otherwise unpassivated Ge(001)-(2×1), reaction AsH* → As* + H* (decomposition of an adsorbed fragment; the group's H moves to a surface Ge atom that is two bonds from its site) bridging the two atoms of one dimer (Ge and Ge), in-plane supercell area 2.56 nm² / r²SCAN+rVV10 / length of the newly formed H-Ge bond in the product 1.53 Å